DFT results

Crystal, Symmetry, System, Theory, Remark, Result
LuGe2, Cmcm, "(101)-oriented single crystal, current in the (101) plane at 90° to [10-1], completely diffuse boundary scattering at the surfaces", r2SCAN + a Boltzmann size-effect model, not checked against measurements; its bulk resistivity comes from a calculation that missed its lab check, "film resistivity ρ at t = 5 nm, T = 295 K 74.2 μΩ·cm; film resistivity ρ at t = 10 nm, T = 295 K 59.5 μΩ·cm; film resistivity ρ at t = 20 nm, T = 295 K 52.4 μΩ·cm"
rock-salt SnP, -, "orientation-averaged, single crystal, diffuse surface scattering (p = 0)", r2SCAN + SOC + a Boltzmann size-effect model, not checked against measurements; its bulk resistivity comes from a calculation that missed its lab check, "film resistivity ρ at t = 5 nm, T = 295 K 18.9 μΩ·cm; film resistivity ρ at t = 10 nm, T = 295 K 14.1 μΩ·cm; film resistivity ρ at t = 20 nm, T = 295 K 11.5 μΩ·cm; film resistivity ρ at t = 50 nm, T = 295 K 10.1 μΩ·cm"
α-MoSi2, -, "(110)-oriented single crystal, current in the (110) plane at 90° to [1-11], completely diffuse boundary scattering at the surfaces", r2SCAN + a Boltzmann size-effect model, not checked against measurements; its bulk resistivity comes from a calculation that missed its lab check, "film resistivity ρ at t = 5 nm, T = 295 K 61.0 μΩ·cm; film resistivity ρ at t = 10 nm, T = 295 K 40.9 μΩ·cm; film resistivity ρ at t = 20 nm, T = 295 K 29.4 μΩ·cm"
α′-Ag3In, Pm-3m, "orientation-averaged, single crystal, diffuse surface scattering (p = 0)", r2SCAN + SOC + a Boltzmann size-effect model, not checked against measurements; its bulk resistivity comes from a calculation that missed its lab check, "film resistivity ρ at t = 5 nm, T = 295 K 14.4 μΩ·cm; film resistivity ρ at t = 10 nm, T = 295 K 10.3 μΩ·cm; film resistivity ρ at t = 20 nm, T = 295 K 8.03 μΩ·cm; film resistivity ρ at t = 50 nm, T = 295 K 6.62 μΩ·cm"
B19 WIr, Pmma, "(110) surface orientation, [001] transport direction, no grain boundaries, purely diffuse surface scattering", r2SCAN + a Boltzmann size-effect model, not checked against measurements; its bulk resistivity comes from a calculation that missed its lab check, "film resistivity ρ at t = 5 nm, T = 295 K 20.4 μΩ·cm; film resistivity ρ at t = 10 nm, T = 295 K 16.0 μΩ·cm; film resistivity ρ at t = 20 nm, T = 295 K 13.7 μΩ·cm"
L10 PtZn, -, "(101)-oriented single crystal, current in the (101) plane at 90° to [010], completely diffuse boundary scattering at the surfaces", r2SCAN + a Boltzmann size-effect model, not checked against measurements; its bulk resistivity comes from a calculation that missed its lab check, "film resistivity ρ at t = 5 nm, T = 295 K 10.8 μΩ·cm; film resistivity ρ at t = 10 nm, T = 295 K 7.05 μΩ·cm; film resistivity ρ at t = 20 nm, T = 295 K 5.00 μΩ·cm"
Ti2InC MAX phase, -, "(11-20)-oriented single crystal, current in the (11-20) plane at 90° to [1-100], completely diffuse boundary scattering at the surfaces", r2SCAN + a Boltzmann size-effect model, not checked against measurements; its bulk resistivity comes from a calculation that missed its lab check, "film resistivity ρ at t = 5 nm, T = 295 K 87.9 μΩ·cm; film resistivity ρ at t = 10 nm, T = 295 K 69.7 μΩ·cm; film resistivity ρ at t = 20 nm, T = 295 K 57.9 μΩ·cm"
D019 MoRh3, -, "orientation-averaged, single crystal, diffuse surface scattering (p = 0)", PBEsol + a Boltzmann size-effect model, not checked against measurements; its bulk resistivity comes from a calculation that missed its lab check, "film resistivity ρ at t = 5 nm, T = 295 K 27.3 μΩ·cm; film resistivity ρ at t = 10 nm, T = 295 K 22.4 μΩ·cm; film resistivity ρ at t = 20 nm, T = 295 K 19.8 μΩ·cm; film resistivity ρ at t = 50 nm, T = 295 K 18.2 μΩ·cm"